First-principles data

With DFT (PBEsol), we obtain for the (110) face of Fe1 V1 (Pm-3m, #221) (thickness t = 16.1 Å) a mean distance to the nearest neighbour of 2.415 Å, a distance between the film's outermost nuclei of 14.17 Å and a shortest distance between two atoms of 2.282 Å.

Calculations on the (010) face of Cd3 Mg1 O4 (Cm, #8) (thickness t = 8.9 Å) with DFT (PBE) yield a mean distance to the nearest neighbour of 2.066 Å, a distance between the film's outermost nuclei of 7.455 Å and a shortest distance between two atoms of 1.907 Å.

Calculations on the (11-20) face of Cl1 Te1 Y1 (P63mc, #186) (thickness t = 6.4 Å) with r2SCAN meta-GGA yield a mean distance to the nearest neighbour of 2.727 Å, a distance between the film's outermost nuclei of 4.913 Å and a shortest distance between two atoms of 2.611 Å.

With DFT (PBEsol), we obtain for the (11-20) face of Al1 Ga1 O3 (R3c, #161) (thickness t = 7.3 Å) a mean distance to the nearest neighbour of 1.848 Å, a distance between the film's outermost nuclei of 6.858 Å and a shortest distance between two atoms of 1.758 Å.

With r2SCAN meta-GGA, we obtain for the (10-10) face of hexagonal CsCdBr3 (thickness t = 13.2 Å) a mean distance to the nearest neighbour of 2.976 Å, a distance between the film's outermost nuclei of 11.19 Å and a shortest distance between two atoms of 2.762 Å.

Calculations on the (001) face of NaCl-type SnSb (thickness t = 6.2 Å) with DFT (PBE) yield a mean distance to the nearest neighbour of 2.951 Å, a distance between the film's outermost nuclei of 3.618 Å and a shortest distance between two atoms of 2.951 Å.

With DFT (PBEsol), we obtain for the (11-20) face of TlInS2-III (P63/mmc, #194) (thickness t = 3.8 Å) a mean distance to the nearest neighbour of 2.641 Å, a distance between the film's outermost nuclei of 2.157 Å and a shortest distance between two atoms of 2.486 Å.

With DFT (PBE), we obtain for the (110) face of orthorhombic Sr2Ge (Pnma, #62) (thickness t = 4.4 Å) a mean distance to the nearest neighbour of 3.120 Å, a distance between the film's outermost nuclei of 3.501 Å and a shortest distance between two atoms of 3.069 Å.

With PBE+D3(BJ), we obtain for a sheet of Hf1 S4 Ti1 (P2/m, #10) (2 layers thick) a mean distance to the nearest neighbour of 2.448 Å, a height between the outermost atoms of 8.597 Å and a mean spacing of the layers of 5.672 Å.

Calculations on the (100) face of Te (Cmmm, #65) (thickness t = 6.8 Å) with DFT (PBEsol) yield a mean distance to the nearest neighbour of 3.036 Å, a distance between the film's outermost nuclei of 4.122 Å and a shortest distance between two atoms of 3.036 Å.

With DFT (PBEsol), we obtain for the (100) surface of In2GaP3 (Imm2) (8.1 Å film) a mean distance to the nearest neighbour of 2.405 Å, a distance between the film's outermost nuclei of 6.591 Å and a shortest distance between two atoms of 2.320 Å.

With r2SCAN meta-GGA, we obtain for the (110) surface of B2 WMo (Pm-3m) (4.4 Å film) a mean distance to the nearest neighbour of 2.578 Å, a distance between the film's outermost nuclei of 2.144 Å and a shortest distance between two atoms of 2.578 Å.

Calculations on a sheet of Cl1 Cu1 (P42/ncm, #138) (3 layers thick) with PBE+D3(BJ) yield a mean distance to the nearest neighbour of 2.165 Å, a height between the outermost atoms of 14.90 Å and a mean spacing of the layers of 5.755 Å.

Calculations on the (100) face of Ni1 Pt1 Si2 (Pmn21, #31) (thickness t = 5.2 Å) with DFT (PBEsol) yield a mean distance to the nearest neighbour of 2.289 Å, a distance between the film's outermost nuclei of 3.397 Å and a shortest distance between two atoms of 2.231 Å.

With DFT (PBEsol), we obtain for the (010) face of Al1 O6 Y3 (Cm, #8) (thickness t = 3.5 Å) a mean distance to the nearest neighbour of 1.972 Å, a distance between the film's outermost nuclei of 2.233 Å and a shortest distance between two atoms of 1.770 Å.

Calculations on the (110) surface of GeSiO4 (C2221) (10.1 Å film) with DFT (PBE) yield a mean distance to the nearest neighbour of 1.678 Å, a distance between the film's outermost nuclei of 6.935 Å and a shortest distance between two atoms of 1.641 Å.

With DFT (PBEsol), we obtain for the (100) surface of MnCoSi (Pnma) (11.2 Å film) a mean distance to the nearest neighbour of 2.286 Å, a distance between the film's outermost nuclei of 10.54 Å and a shortest distance between two atoms of 2.162 Å.

Calculations on the (11-20) surface of InAlN2 (R3m) (5.0 Å film) with DFT (PBEsol) yield a mean distance to the nearest neighbour of 1.894 Å, a distance between the film's outermost nuclei of 3.618 Å and a shortest distance between two atoms of 1.809 Å.

With PBE+D3(BJ), we obtain for a sheet of WSeTe (Pnma) (1 layer) a mean distance to the nearest neighbour of 2.598 Å, a height between the outermost atoms of 3.797 Å, a lattice constant a of 3.395 Å and a lattice constant b of 5.853 Å.

Calculations on the (0001) face of hexagonal VSi2 (thickness t = 12.6 Å) with DFT (PBEsol) yield a mean distance to the nearest neighbour of 2.468 Å, a distance between the film's outermost nuclei of 10.65 Å and a shortest distance between two atoms of 2.421 Å.

Calculations on the (110) face of half-Heusler LiCdAs (thickness t = 8.9 Å) with DFT (PBE) yield a mean distance to the nearest neighbour of 2.691 Å, a distance between the film's outermost nuclei of 7.029 Å and a shortest distance between two atoms of 2.668 Å.

Calculations on a (010) film of Ge2 Ni1 Pt1 (ca. 11 Å thick, in the ordered crystal's own setting, outermost Ge sites occupied by Al) with DFT (PBE) yield a mean distance to the nearest neighbour of 2.435 Å, a height between the outermost atoms of 9.883 Å and a distance from a replaced site to the nearest atom of the rest of the film of 2.387 Å.

Calculations on the (010) face of Al1 As2 Ga1 (Cm, #8) (thickness t = 4.0 Å) with r2SCAN meta-GGA yield a mean distance to the nearest neighbour of 2.390 Å, a distance between the film's outermost nuclei of 2.436 Å and a shortest distance between two atoms of 2.385 Å.

With PBE+D3(BJ), we obtain for a sheet of Bi2 In1 Sb3 Te9 (Cm, #8) (1-layer-thick film) a mean distance to the nearest neighbour of 3.009 Å, a height between the outermost atoms of 7.463 Å, a lattice constant a of 4.274 Å and a lattice constant b of 22.17 Å.

With DFT-LDA, we obtain for the (010) face of Al1 In3 N6 Sc2 (C2/m, #12) (thickness t = 4.8 Å) a mean distance to the nearest neighbour of 2.096 Å, a distance between the film's outermost nuclei of 3.175 Å and a shortest distance between two atoms of 2.047 Å.

Calculations on the (100) face of F4 Fe1 Mg1 (Cmmm, #65) (thickness t = 6.7 Å) with DFT (PBEsol) yield a mean distance to the nearest neighbour of 1.962 Å, a distance between the film's outermost nuclei of 6.259 Å and a shortest distance between two atoms of 1.876 Å.

Calculations on a sheet of Br1 C2 I1 Y2 (Cm, #8) (1-layer-thick film) with PBE+D3(BJ) yield a mean distance to the nearest neighbour of 2.209 Å, a height between the outermost atoms of 6.828 Å, a lattice constant a of 3.803 Å and a lattice constant b of 7.042 Å.

Calculations on the (100) face of Pb3 S1 Se1 Te1 (I4mm, #107) (thickness t = 4.4 Å) with DFT (PBEsol) yield a mean distance to the nearest neighbour of 2.853 Å, a distance between the film's outermost nuclei of 2.947 Å and a shortest distance between two atoms of 2.737 Å.

Calculations on the (001) face of C1 W2 (Pbcn, #60) (thickness t = 5.2 Å) with DFT (PBEsol) yield a mean distance to the nearest neighbour of 2.053 Å, a distance between the film's outermost nuclei of 3.508 Å and a shortest distance between two atoms of 2.053 Å.

Calculations on the (010) face of Br4 Tl1 Y1 (Cmmm, #65) (thickness t = 5.2 Å) with DFT (PBEsol) yield a mean distance to the nearest neighbour of 2.844 Å, a distance between the film's outermost nuclei of 3.718 Å and a shortest distance between two atoms of 2.761 Å.

Calculations on the (11-20) face of B2 N1 P1 (R3m, #160) (thickness t = 7.2 Å) with DFT (PBEsol) yield a mean distance to the nearest neighbour of 1.630 Å, a distance between the film's outermost nuclei of 6.614 Å and a shortest distance between two atoms of 1.475 Å.

With DFT (PBE), we obtain for the (001) face of Ni1 Pd1 (Pmmn, #59) (thickness t = 10.8 Å) a mean distance to the nearest neighbour of 2.534 Å, a distance between the film's outermost nuclei of 9.220 Å and a shortest distance between two atoms of 2.504 Å.